DFT results

r2SCAN run on KAgTe (P-6m2) finished: hole effective mass (harmonic mean over directions) = 0.254 m0
mBEEF run on HgMg3S2Se2 (#25) (remark: doubtful) finished: hole effective mass (harmonic mean over directions) = 0.796 m0
PBEsol run on Na2TeO3 (#150) finished: hole effective mass (harmonic mean over directions) = 4.017 m0
PBEsol run on Mg4SrAsP7 (#1) finished: hole effective mass (harmonic mean over directions) = 0.568 m0, VRH shear modulus G = 37.77 GPa, Young's modulus E in the Hill approximation = 93.54 GPa, maximum zone-centre vibrational frequency of the computational cell = 508.5 cm^-1, formation energy referenced to the Cm phases of Sr5AsP7 and Mg5AsP7 = 6.568 meV atom⁻¹, Poisson's ratio from the Hill-averaged bulk and shear moduli = 0.238
LDA run on Sn2ZrS2Se4 (#156) finished: hole effective mass (harmonic mean over directions) = 0.554 m0
r²SCAN+D3(BJ)-ATM run on Ba3Lu2Se6 (I4/mmm) finished: hole effective mass (harmonic mean over directions) = 0.557 m0
PBEsol run on BaAsO3 (R3m) (remark: doubtful) finished: hole effective mass (harmonic mean over directions) = 2.205 m0
r²SCAN+SOC run on cesium gallium fluoride Cs2GaF5 (#123) finished: hole effective mass (harmonic mean over directions) = 4.764 m0